First-principles data

When a Zn atom (bonded to 4 O; 3.27 Å from the defect) at interstitial H (charge -1; as a hydroxyl; nearest metals Zn at 2.3 Å, Ga at 2.4 Å, Zn at 2.9 Å, Ga at 2.9 Å and Ga at 3.1 Å) in amorphous gallium-zinc oxide (2:1 Ga:Zn) is calculated with DFT (r2SCAN) (remark: such values missed their lab check; a learned potential made the glass; metals trap two of the electrons; includes a lasting rearrangement of the glass), the nuclear quadrupole coupling constant C_Q of ⁶⁷Zn is -11.3 MHz and the asymmetry parameter η of the electric field gradient tensor is 0.87.
We ran BEEF-vdW on rev-vdW-DF2 geometries on an ordered monolayer of the amine C12H27N (R-NH2 → RNH2*, R = dodecyl) on uncovered β-Ga2O3 (010) surface (areal density 1.46 nm⁻², 1-molecule supercell) (remark: this kind of calculation missed its lab check; such changes were mostly too negative) and found that its work function shift ΔΦ on coating (vacuum-level step, excluding band bending) is -0.91 eV.
When a surface O atom (bonded to H and 3 La; 0.2 Å below the adsorbate-free surface's top heavy atom) beside reacted SiHCl3 (split into Cl2HSi (on O) and Cl (on La)) on hydroxylated (0001) slab of hexagonal La2O3 (OH coverage: 10.0 nm⁻²) (at a coverage of 0.83/nm²) is calculated with r2SCAN on r2SCAN+rVV10 geometries (remark: one of several forms of this termination; the surface is metastable, as it has a lower form; other products may be lower; a little less sure, as it converged slowly), the atoms-in-molecules (AIM) charge on O with the core vacancy present and its charge counted is -0.88 e.
We ran HSE06 on r2SCAN geometries on an O atom (bonded to 1 In and 2 Ga at 1.85 to 2.23 Å) in amorphous In-Ga oxide (In:Ga = 1:2) (defect-free, quenched sample 7) (remark: such values missed their lab check; a learned potential made the glass) and found that its C_Q(¹⁷O) is -5.26 MHz.
When an O atom (bonded to 1 Ga and 2 Zn; 3.68 Å from the defect) at an O vacancy with one H 2.9 Å away (charge -1; as H on metal; the missing O was bonded to 4 Zn; the metals nearest to the vacant site are Zn at 1.1 Å, Zn at 1.6 Å, Zn at 2.2 Å, Zn at 3.2 Å and Zn at 3.3 Å) in amorphous In-Ga-Zn-O (In:Ga:Zn = 1:1:4) is calculated with HSE06 on r2SCAN geometries (remark: such values missed their lab check; a learned potential made the glass; metals trap two of the electrons, and in HSE06 such forms are almost never as stable as charge +1; includes a lasting rearrangement of the glass), the C_Q(¹⁷O) is 5.24 MHz.
When the band of the rock of CH3 bonded to N (the 2nd highest in wavenumber of 3 such; one mode per cell) at the reacting site after the step SiMe3(NMe2) → SiMe3* + NMe2* on bare GaN(10-10) surface (1.0 nm² supercell) is calculated with r2SCAN+rVV10 (remark: the product may have lower forms), the harmonic wavenumber is 1102 cm-1 and the harmonic frequency of the deuterated isotopologue (D replacing H) is 844 cm-1.
When a Cl atom (bonded to Sn, and to Ir of the surface; one of 2 alike) of intact adsorbed SnCl4 on Ir(111) with a quarter monolayer of O adsorbed at fcc hollows in a (2×2) pattern (at a coverage of 0.98/nm²) is calculated with RPBE ΔSCF on r2SCAN+rVV10 geometries (remark: its lab check passed, but had no case like this; at best metastable, as a reacted form is lower), the Cl 2p3/2 core-level binding energy relative to E_F (calibrated against one experimental peak) is 197.75 eV.
We ran r2SCAN+rVV10 on a 4-atom Bi cluster on Ag(111) (lowest form found, unreacted with the surface) (remark: this method missed its lab check) and found that its −E_form per atom of the adsorbed cluster, relative to isolated adatoms (positive = stable) is 0.45 eV, its E_(N−1) + E_1 − E_N (adsorbed clusters and isolated adatom) is 0.52 eV, its E_bind per atom, free-atom reference (positive = stable) is 2.89 eV and its fragmentation energy into adsorbed clusters of 2 and 2 atoms is 0.95 eV.
When Br_O in LiNbO3-type LiTaO3 is calculated with DD-RSH-CAM (remark: this method missed its lab check), the trap level E_t − E_v (3+/+) is 2.24 eV, the trap depth E_c − E_t (3+/+) is 4.30 eV, the trap level E_t − E_v (+/0) is 5.99 eV and the donor ionization energy (+/0) is 0.55 eV.
When a Ga dangling bond (backed by three N) near the interface of SiO2 on the polar faces of Al0.25Ga0.75N (0.6 Å into the Al0.25Ga0.75N from interface 1, the metal face, (0001), of Al0.25Ga0.75N against SiO2, total charge 0, reaction: among the atoms of Ga-H + HCl, a step that breaks Ga-O, Ga-H and Cl-H and forms Al-Cl and H-H) is calculated with hybrid DFT (HSE06) (remark: one path at one site in one model; a more direct path may be much lower; an end point may not be fully relaxed; may include a change elsewhere in the stack; more than one step, with one saddle converged; not checked against measurements), the energy at the top of the reaction barrier, taking the isolated uncharged passivated site plus HCl in vacuum as zero is 1.09 eV.
We ran hybrid DFT (HSE06) on S on O's site next to W on Hf's site in monoclinic HfO2 in P21/c (charge +1, spin 1/2, on the O site with 4 Hf at a mean 2.20 Å, about C1 symmetry, nucleus: Hf with 7 O at 2.05 to 2.24 Å, 3.42 Å from the atom with the most spin) and found that its N↑ − N↓ in the atom's Voronoi cell is 0.006 electrons, its N_s↑ − N_s↓ in the atom's PAW sphere is 0.001 electrons, its integrated p spin density inside the atomic PAW sphere is 0.001 electrons and its d-orbital spin population in the atom's PAW sphere is 0.005 electrons.
We ran G0W0@ωB97X-D3(BJ)//ωB97X-D3(BJ) on gaseous Hf(OMe)3 (name: trimethoxohafnium) (remark: not checked against measurements) and found that its ionization energy of occupied level 7, counted from the highest, degenerate levels grouped is 15.8 eV, its ionization energy of occupied level 8, counted from the highest, degenerate levels grouped is 21.8 eV, its ionization energy of occupied level 9, counted from the highest, degenerate levels grouped is 30.0 eV and its ionization energy of occupied level 10, counted from the highest, degenerate levels grouped is 39.4 eV.
We ran DFT (r2SCAN) on rhodium interstitial in amorphous ZnSnO3 (q = +3, ensemble mean over amorphous models, lowest-energy site in each) (remark: this method missed its lab check; a learned potential made the glass) and found that its minimum interatomic distance to Rh is 1.95 Å.
We ran DFT (LDA) on the polar Pca2₁ phase of ZrO2 with 6.25 cat.% Sr and 6.25 cat.% W (σ = 0, Zr28Sr2W2O64 SQS (one configuration), monodomain, direction 1 = longest axis, direction 3 = +P defined from the fluorite structure) (remark: not checked against measurements; uncertain, as one strain is very soft) and found that its piezoelectric charge constant d33 is -4.7 pm/V, its piezoelectric charge constant d31 is -1.5 pm/V, its piezoelectric charge constant d32 is -2.2 pm/V, its piezoelectric charge constant d15 is -1.9 pm/V and its piezoelectric charge constant d24 is 11.2 pm/V.
We ran LAK on r2SCAN geometries on a Ga atom (with a share of the trapped electrons; neighbours O at 1.94, 1.97 and 2.03 Å; nearest metal In at 2.80 Å; 4.64 Å from the defect) at interstitial H (charge -1; as a hydroxyl; nearest metals Zn at 2.4 Å, Zn at 2.5 Å, In at 2.6 Å, Ga at 2.9 Å and Ga at 3.3 Å) in amorphous In-Ga-Zn oxide (In:Ga:Zn = 2:3:1) (remark: such values missed their lab check; a learned potential made the glass; metals trap two of the electrons, and in HSE06 such forms are almost never as stable as charge +1; includes a lasting rearrangement of the glass) and found that its NQCC C_Q for Ga-71 is -19.5 MHz and its asymmetry parameter η of the electric field gradient tensor is 0.75.
When the reaction Si-N + CH3OH → Si-OCH3 + H-N of one molecule with one Si-N bond in amorphous SiOCN with 11% H (modelled as Si40O40N18C10H14) (at one 1.74 Å bond picked as typical, with the attacked Si bonded to 2 O and 2 N, and the leaving N to 3 Si at angles of 107° and 124° to the bond) is calculated with transition-state theory on r2SCAN+rVV10 (remark: not checked against measurements; the glass is a bond-switching model; no tunnelling or back reaction), the log10 prefactor (s⁻¹, incl. ZPE term, 25 °C) is 11.8, the decadic logarithm of the rate coefficient in s⁻¹ for a molecule in the site neighbouring the bond at 400 °C is -7.7, the log10 of the number of reactions per bond per second at 400 °C when equilibrated with the gas at 1 bar is -9.9, the log10 prefactor (s⁻¹, incl. ZPE term, 400 °C) is 11.1, the decadic logarithm of the rate coefficient in s⁻¹ for a molecule in the site neighbouring the bond at 900 °C is 0.0 and the log10 of the number of reactions per bond per second at 900 °C when equilibrated with the gas at 1 bar is -4.1.